{"compound": "CdZnSeTe", "space_group": "I212121", "system": "under 8 GPa pressure", "method": "r²SCAN", "calculated band gap [eV]": 1.45}
{"compound": "BiSbIn2O6", "space_group": "Pmn21", "system": "uniaxial strain ∥ [001]: +2%, transverse dimensions constant", "method": "PBEsol", "calculated band gap [eV]": 1.89}
{"compound": "hafnium zirconium rhodium antimonide HfZrRh2Sb2", "space_group": "R3m", "method": "evGW0@r2SCAN", "calculated band gap [eV]": 1.71}
{"compound": "LaCuAuGe2", "space_group": "F222", "method": "HSEsol", "calculated band gap [eV]": 0.00}
{"compound": "Al2PSb", "space_group": "R3m", "system": "under 3 GPa pressure", "method": "B1WC", "calculated band gap [eV]": 0.98}
{"compound": "ErFe2Si2", "space_group": "I4/mmm", "method": "HSE06", "calculated band gap [eV]": 0.00}
{"compound": "ScZrZn2 intermetallic", "space_group": "P4/mmm", "method": "HSE06", "calculated band gap [eV]": 0.00}
{"compound": "KScO2", "space_group": "P4/nmm", "method": "HSE06", "calculated band gap [eV]": 5.15}
{"compound": "α-ThSi2-type LaGe2", "space_group": "I41/amd", "system": "+0.5% uniaxial strain along [001]", "method": "MS2", "calculated band gap [eV]": 0.00, "measured": "unstrained LaGe2 (ThSi2 type (tI12), I41/amd): band gap = 0 eV (a metal, no gap)"}
{"compound": "Co7Al intermetallic", "space_group": "Fm-3m", "method": "HSE06", "calculated band gap [eV]": 0.00}
{"compound": "Mg3CuAg2 intermetallic", "space_group": "P4/mmm", "method": "MS-PBEl", "calculated band gap [eV]": 0.00}
{"compound": "Sc2InAl2N5", "space_group": "C2/m", "system": "+2% biaxial strain in the (001) plane", "method": "HSE06", "calculated band gap [eV]": 2.90}
{"compound": "cesium gold iodide Cs2AuI", "space_group": "Cmcm", "method": "DD-r2SCANH", "calculated band gap [eV]": 2.19}
{"compound": "Li2InAlSeS3", "space_group": "P1", "system": "biaxially strained by +1.6% in the (001) plane, cell otherwise fixed", "method": "r²SCAN", "calculated band gap [eV]": 3.14}
{"compound": "NbMoPtAl5 intermetallic", "space_group": "Pmm2", "method": "PBEsol", "calculated band gap [eV]": 0.00}
{"compound": "indium scandium oxide InScO3", "space_group": "R3c", "method": "DD-r2SCANH", "calculated band gap [eV]": 5.39}